Calculated properties

At the SOGGA level, La3Ni4InGa (Cm) (remark: doubtful: it includes the strain energy of another functional's geometry) shows a formation energy of -0.43 eV/atom.

According to LDA, UFeGa (P-62m) has a D(E) averaged from about 0.4 eV below to about 0.4 eV above EF of 1.704 states/eV per atom and a largest single-site spin moment (m_max) of 0.000 μ_B.

According to HSE06, CsKO (C2/m) has a calculated largest Eg near the Fermi energy of 1.688 eV and a calculated energy separation between the highest filled and lowest empty states of 1.688 eV.

According to PBEsol, VCo4Ga3(100) surface (I4/mmm) (film thickness 10.0 Å) has a work function φ of 4.86 eV.

At the SevenNet-l3i5 (machine-learned potential) level, a gold dopant on a magnesium site (site 2 of 3) in Mg3HgZn2S6 (Cm) (1 of 9 replaced) shows a substitutional energy of 3.31 eV.

At the HSE06 level, MgPt5Ag2(100) surface (I4/mmm) (film thickness 3.9 Å) shows a D(E) averaged from about 0.2 eV below to about 0.2 eV above EF of 0.595 states/eV per atom.

At the LDA level, CoCuAl (P2_1/m) (remark: doubtful: it includes the strain energy of another functional's geometry) shows a formation energy of -0.13 eV/atom.

At the MACE-MPA-0 (machine-learned potential) level, WCo7Rh (Imm2) shows a bulk modulus of 220 GPa.

According to r2SCAN, InGa3N2As2 (Cm) has a mean atomic volume of 17.9 A^3/atom.

According to r2SCAN, Zr substituting for Hf in HfMn2Ga5 (C2/m) (1 in 4) has a cell parameter a of 5.570 Å, a b lattice parameter of 5.569 Å, a c-axis length of 8.351 Å, a mean distance between the dopant and its 12 nearest neighbours of 2.884 Å and a ΔV/V (per-atom volumes) of 0.310 %.

According to WC, MgTi2Mo(110) surface (P4/mmm) (film thickness 6.8 Å) has a work function φ of 3.78 eV.

According to rVV10, Al2CO(110) surface (I-42d) (film thickness 4.7 Å) has an ionization energy of 4.94 eV.